DD-r²SCANH run on Cs2LiAlCl6 [Fm-3m] finished: calculated bandgap = 7.32 eV
rev-vdW-DF2 run on ordered Mg0.4Cd0.6S [R3m], +0.75% equibiaxial strain in (0001) finished: calculated bandgap = 1.54 eV